AuSn₂Sb₂ in Aea2, -2% biaxial strain parallel to (001) by GGA-PBEsol (remark: doubtful) => average DOS within approximately ±0.2 eV of the Fermi level 0.480 states/eV per atom, energy relative to the unstrained structure 4.333 meV atom⁻¹
HfMnC in I-4m2, on the lattice of NbMnC by GGA-PBEsol => average DOS within approximately ±0.2 eV of the Fermi level 0.810 states/eV per atom
CoPt₃Cu₃ in Imm2 by GGA-PBEsol => average DOS within approximately ±0.2 eV of the Fermi level 1.175 states/eV per atom, spin polarization near EF -40.75 %, maximum spin magnetic moment on a single atom 1.721 Bohr magnetons
MnCoIr in Imma by GGA-PBEsol (remark: not the ground state) => average DOS within approximately ±0.2 eV of the Fermi level 1.216 states/eV per atom, spin polarization near EF -11.62 %, maximum spin magnetic moment on a single atom 3.631 Bohr magnetons